Computed values

| compound | symmetry | theory | average Sr Bader charge [e] | average Pd Bader charge [e] | average Ge Bader charge [e] | average Si Bader charge [e] |
|---|---|---|---|---|---|---|
| PdSrGe$_{2}$Si | I4mm | DFT (r2SCAN) | 1.40 | -0.85 | -0.17 | -0.20 |